Simulation summary

amorphous InGaZnO4, O atom (bonded to 2 In and 1 Ga; 3.58 Å from the defect) at interstitial H (charge -1; as a hydroxyl; nearest metals Ga at 2.5 Å, Ga at 2.7 Å, In at 2.8 Å, Ga at 3.2 Å and Zn at 3.2 Å) / r2SCAN meta-GGA (remark: not checked against measurements; a learned potential made the glass; it may ionize in a larger cell; metals trap two of the electrons, and in HSE06 such forms are almost never as stable as charge +1; includes a lasting rearrangement of the glass; without the cell's charged background, about 0.2 eV higher per unit of positive charge; with the core hole its sign may differ) / initial-state O 1s binding-energy shift (relative to its element's mean in the defect-free film): -0.38 eV / initial-state O 1s binding-energy shift (relative to the same atom without the defect): -0.02 eV
B in place of one Ru atom 4.2 Å below the Ru/Si-terminated CsCl-type RuSi(110) surface, B relaxes off the site / rev-vdW-DF2 / height of B above the clean surface's top atoms: -3.23 Å / displacement of B from the lattice site: 1.90 Å / distance from B to the nearest Si: 1.88 Å / distance from B to the nearest Ru: 2.13 Å / Bader charge of B: -1.21 e / largest displacement of a host atom: 0.48 Å
hexagonal Pt2B (P6_3/mmc), after r2SCAN structural relaxation / HSE06 hybrid DFT (remark: the lattice has imaginary phonons at 295 K in one or more functionals) / product ρλ of resistivity and mean free path (constant mean free path, along a): 8.37 ×10⁻¹⁶ Ω m² / product ρλ of resistivity and mean free path (constant mean free path, along c): 9.93 ×10⁻¹⁶ Ω m² / product ρλ of resistivity and mean free path (constant mean free path, from the conductivity's mean over directions): 8.83 ×10⁻¹⁶ Ω m²
AlH3F(ads) → AlH2F(ads) + H(ads) on Al-terminated Al3Ta(110) / r2SCAN+rVV10//rev-vdW-DF2 (remark: this method puts whole depositions too far uphill) / reaction energy (each species adsorbed separately): 0.10 eV
N2_i molecule in a-In-Ga-Zn-O at an In:Ga:Zn atomic ratio of 1:2:1, void-edge site that at charge 0 holds an end-on N2 molecule, distal N not bonded to a metal, proximal N 2.50 Å from In, Fermi energy at the conduction band bottom, N2 gas as reference / DD-PBE0 (remark: a learned potential made the glass; not checked against measurements; without dispersion; one site in one model) / formation energy (charge 0): 0.74 eV
reaction Al(acac)Cl* → Al(acac)* + Cl* on Al-terminated θ-CuAl2(001), acac: acetylacetonate / r2SCAN+rVV10//rev-vdW-DF2 (remark: the same calculation in rev-vdW-DF2 missed its lab check; the surface itself rearranges) / activation barrier from the adsorbed reactant: 0.96 eV
clean (110) face of GaAs, reaction Si (adatom) + Ga (top layer) → Si (top layer) + Ga (adatom) (an adatom's exchange into the top layer), in-plane supercell area 1.35 nm² / r2SCAN+rVV10 (remark: not checked against measurements) / reaction energy: -0.67 eV / reaction energy (to the product, at the best site found): -0.80 eV
second transition state for Si–O bond cleavage in Si(OH)2F-OSi(OH)3 (SiO2 cluster model) by HF in aqueous solution, 3 further explicit waters, etchant at 1 mol/L, associative path; at this point: H transfer / B3LYP-D4/C-PCM / Si-O distance (bond to the leaving group): 1.821 Å / magnitude of the imaginary frequency: 531 cm-1
clean (110) surface of NiAl, surface Al atom (bonded to 6 Ni and 2 Al, and to 2 F of the adsorbate; 0.3 Å above the adsorbate-free surface's top heavy atom) beside reacted F2 (split into 2 × F (on Al)), adsorbate coverage of 1.08 per nm² / PBEsol ΔSCF on r2SCAN+rVV10 geometries (remark: its lab check passed, but had no case like this; its calibration, in a metal, may not carry over; other products may be lower) / core-level Al 2p3/2 binding energy (from the Fermi level, calibrated to one measured line): 73.56 eV
amorphous SiO2 with 4.1 OH per nm², tetrakis(ethylmethylamido)hafnium adsorbed on a full inhibitor layer of butylphosphonic acid (bound by BuPO3H2 + OH* → PC4H10O3* + H2O; 3.4 per nm²), 1.45 nm² cell, gas at 10 Pa / transition-state theory on HSE06-D3(BJ)//r2SCAN+rVV10 (remark: not checked against measurements; one patch of a glass that a learned potential made; the slab has a lower form; with estimated vibrations) / log10 of the equilibrium fractional coverage by the intact molecule, ignoring reactions (250 °C): -7.8
SiCH3* + H* → CH4* + Si* on the silicon-terminated (110) surface of Mo3Si / rev-vdW-DF2 (remark: not checked against measurements) / reaction energy (each species adsorbed separately): -0.10 eV
O–O-preserving pathway for Zr–N cleavage by H2O2(aq) in a ZrF3-NHZr(OH)3 cluster representing the oxidized surface of zirconium nitride, explicit solvation by 3 further H2O, 1 mol dm⁻³ etchant, mechanism in which the metal first coordinates the new ligand / B3LYP-D4/C-PCM (remark: this method missed its lab check; the metal has fewer neighbors than in many solids, so may react far more easily than its film; the metal may hold too few waters; ωB97M-V's barriers on metals are below measured ones; forms with a further bridge, which can be much lower, were left out) / Gibbs energy rise at 25 °C (between the two points that set ωB97M-V's barrier): 36.5 kJ/mol
reaction [As(OH)2(H2O)]⁺(aq) ⇌ [As(OH)3](aq) + H⁺(aq) / r2SCAN-D4/SMD//B3LYP-D4 with no outer waters and a literature proton hydration energy (remark: the same calculation in ωB97M-V/SMD missed its lab check; the method's mean absolute error on like measurements is 4.0 log units) / pKa at 25 °C: -9.9
m-ZrO2(-111) hydroxylated with 4.5 bridging OH nm⁻², reaction [C6H5N]H* + MoO2Cl2 → [C6H5N]MoO2Cl* + HCl at a full inhibitor layer of aniline (bound by aniline + OH* → C6H6N* + H2O; 2.3 per nm²), less one molecule per cell,, in-plane cell area 1.33 nm² / HSE06-D3(BJ)//r2SCAN+rVV10 (remark: not checked against measurements) / reaction energy (from the separated reactants to the separated products): -1.99 eV
O-vacancy defect near the SiO2–4H-SiC(1-100) interface, 4.6 Å into the amorphous SiO2 from interface 2, at a site bonded to 2 Si, Fermi level at the VBM of 4H-SiC, against O2 molecules / HSE06 hybrid DFT (remark: one site in one model; not converged with the cell's size; not checked against measurements) / formation energy (charge +2): 2.78 eV
polar orthorhombic (Pca21) Hf0.5Zr0.5O2 with La on 6.25% of the cation sites and compensating vacancies on 1.56% of the O sites, (111) film at -3% biaxial strain, one quasi-random Hf15Zr15La2O63 cell, uniform polarization reversal with the polar and spacer layers swapping roles / r2SCAN meta-GGA (remark: not checked against measurements) / switching barrier: 38.0 meV per formula unit / energy of the reversed state relative to the start, with the dopants left in place: 35.2 meV per formula unit / spontaneous polarization (half the charge switched along c): 44.9 μC/cm²
reaction Cu(dmap)* → Cu(CH3N(CH3)CH2C(CH3)O)* + H* on Cu(111), dmap: 1-dimethylamino-2-propoxide / optB88-vdW//rev-vdW-DF2 (remark: this method puts whole depositions too far uphill) / reaction energy (each species adsorbed separately): 0.39 eV
Mg–Te pair (neutral atoms, isolated), lowest electronic state found, interaction energy divided by the bare nuclear Coulomb repulsion / scalar-relativistic r2SCAN (remark: not checked against measurements) / screening function (0.6 Å apart): 0.0467 / screening function (0.7 Å apart): 0.0339 / screening function (0.8 Å apart): 0.0240 / screening function (0.9 Å apart): 0.0168 / screening function (1 Å apart): 0.0118 / screening function (1.1 Å apart): 0.00848
2H-molybdenum(IV) selenide, Zr dopant on a Mo site (Zr_{Mo}), at the chemical-potential limit giving the lowest formation energy, Δμ(Zr) = -2.45 eV, Δμ(Mo) = 0 eV (elemental references) / r2SCAN+rVV10 with HSE06 band edges (remark: a lower state may be missing; not checked against measurements) / formation energy with Fermi level at valence band top (charge 0): 1.53 eV
a-In-Ga-O (In:Ga = 1:1) containing an H_i defect, model 2 (180 atoms/cell) / HSE06 hybrid DFT (remark: a learned potential made the glass; the activation energy is too high, to judge by measurements; the highest saddle's energy is only estimated) / long-range migration barrier from the deepest site (charge +1): 1.38 eV
N–Si pair (neutral atoms, isolated), zero of energy at infinitely separated atoms, lowest electronic state obtained / scalar-relativistic MP2 (remark: not checked against measurements) / interaction energy (0.9 Å apart): 37.97 eV / interaction energy (1 Å apart): 20.14 eV / interaction energy (1.1 Å apart): 8.941 eV / interaction energy (1.2 Å apart): 2.246 eV / interaction energy (1.3 Å apart): -1.526 eV / interaction energy (1.4 Å apart): -3.431 eV
elemental silicon-I, substitutional Pt (Pt_{Si}), charge -1, spin 1/2, about C1 symmetry, nucleus: Si with 4 Si at 2.34 to 2.36 Å, 3.86 Å from the atom with the most spin / DD-PBE0 on HSE06 geometries (remark: not the lowest state that a search found; the ground state is unsure) / net spin on the atom (in its Voronoi cell): 0.042 electrons
gas-phase reaction between MoF6 and SiCl2 yielding the insertion product Mo(SiCl2F)F5 / CCSD(T)//ωB97X-D3(BJ) (remark: the same calculation in ωB97M-V missed its lab check on transition metals' reaction enthalpies; a species has a lower, rearranged form) / reaction enthalpy at 298 K: -197.1 kJ/mol
MoO2Cl2 on amorphous HfO2 (6.7 F per nm²), coverage 0.84 per nm², reacted: split into MoO2Cl (on Hf and O) and Cl (on Hf), 1 Mo-Cl bond opened / RPBE-D3//r2SCAN+rVV10 (remark: not checked against measurements; one small patch, and a learned potential made the glass; the surface is metastable, as it has a lower form; other products may be lower) / reactive adsorption energy from the gas (negative if exothermic): -1.08 eV
iridium thermal ALD on the Ir(111) surface by alternating Ir(acac)(CO)2 and H2O pulses, doses: 10 Pa for 2 s then 100 Pa for 10 s, with 5 s purges, acac: acetylacetonate / a mean-field microkinetic model on optB88-vdW//rev-vdW-DF2 (worse than guessing on published processes) (remark: this model missed its lab check; the model has no sink for the precursor's carbon, so any that stays limits growth; no growth of Ir, with solid C favoured; that may be false, as this functional puts deposition too far uphill; not yet steady) / net Ir growth per cycle (100 °C): 0.041 atoms/nm²
amorphous In-Ga-O with In:Ga = 1:2, O atom (bonded to 1 In and 2 Ga at 1.82 to 2.08 Å), pristine, quenched model 2 / LAK on r2SCAN geometries (remark: such values missed their lab check; a learned potential made the glass) / quadrupole coupling C_Q of ¹⁷O: 4.55 MHz
substitutional defect Au_S in an unsupported 1T-SnS2 sheet one monolayer thick / HSE06 hybrid DFT (remark: depends on the cell's size; a lower bound, as the guest's own compounds aren't counted; not checked against measurements) / formation energy when neutral (Sn-rich, with Au from fcc Au): 1.73 eV / formation energy when neutral (S-rich, with Au from fcc Au): 2.41 eV
bare Mo(110), reaction SiH3(NiPr2) → SiH2(NiPr2)* + H* (SiH3(NiPr2) = (diisopropylamino)silane) at a full inhibitor layer of (dimethylamino)trimethylsilane (bound by SiMe3(NMe2) → SiC5H14N* + ½ H2; 2.0 per nm²), less one molecule per cell,, 1.54 nm² cell / r2SCAN+rVV10 (remark: not checked against measurements; other bonds change too) / reaction energy (from the separated reactants to the adsorbed products): -4.49 eV
interstitial H at the metastable form of the coincidence interface of C54 TiSi2(001) with N-terminated TiN(111), 1 solute per 1.38 nm², 7:19 surface-cell coincidence, twist 4.2°, TiN strain -3.1% and -3.6%, axes set so that a < b < c / DFT (PBEsol) (remark: the same calculation in r2SCAN missed its lab check; an idealized interface, with no sites tried inside the TiN; the clean interface may be only metastable; the fracture surfaces are metastable; the conductor would break within itself first) / Rice-Wang change in the work of separation per solute atom (negative if embrittling) (solute on the TiN fracture surface): -1.43 eV
bare Si(001)-(2×1) surface, biaxial strain −1.5%, reaction Ge (adatom) + Si (top layer) → Ge (top layer) + Si (adatom) (an adatom's exchange into the top layer), in-plane supercell area 2.29 nm² / RPBE//r2SCAN+rVV10 (remark: not checked against measurements; a bare dimer is flat rather than buckled in some state) / reaction energy: 0.35 eV
anatase TiO2:Ga,P (1 Ga and 1 P at Ti sites, 8-formula-unit cell), most favorable arrangement found, P1 symmetry, no external stress, a ≤ b in the ideal anatase frame / PBEsol on r2SCAN+rVV10 geometries (remark: this method missed its lab check) / optical permittivity along a: 5.98 / optical permittivity along b: 5.53 / optical permittivity along c: 4.78
amorphous phase of In-Ga-Zn-O with 2:2:1 cation stoichiometry, O atom (bonded to 1 In and 2 Ga at 1.86 to 2.07 Å), pristine, quenched model 4 / r2SCAN meta-GGA (remark: such values missed their lab check; a learned potential made the glass) / quadrupole coupling C_Q of ¹⁷O: 3.73 MHz / field-gradient asymmetry η: 0.56